Simulation summary

CdSb₂ (space group Pna2₁) by optB86b-vdW => directional harmonic mean hole mass ⟨1/m_h*⟩⁻¹ 0.335 m_0
Sn2SSe3 (space group Pmn21) by rev-vdW-DF2 (remark: doubtful: the gap is so narrow that the bands may be inverted) => directional harmonic mean hole mass ⟨1/m_h*⟩⁻¹ 0.841 m_0
Be₂Cd₂SeTe₃ (space group Fmm2) by r2SCAN => directional harmonic mean hole mass ⟨1/m_h*⟩⁻¹ 0.292 m_0
Na₃InI₂Cl₄ (space group P1̄) by r2SCAN+D3(BJ)-ATM (remark: doubtful) => directional harmonic mean hole mass ⟨1/m_h*⟩⁻¹ 3.748 m_0
RbKPdBr2Cl2 (space group P2/m) by AM05 (remark: doubtful) => directional harmonic mean hole mass ⟨1/m_h*⟩⁻¹ 3.272 m_0
Zn₂SnS₂Se (space group P3m1) by PBEsol => directional harmonic mean hole mass ⟨1/m_h*⟩⁻¹ 0.329 m_0
K₂LiAgThO₄ (space group Cm) by r2SCAN+D4 (remark: doubtful) => directional harmonic mean hole mass ⟨1/m_h*⟩⁻¹ 3.903 m_0
Na2TlPS4 (space group I-42m) by SG4 (remark: doubtful) => directional harmonic mean hole mass ⟨1/m_h*⟩⁻¹ 0.754 m_0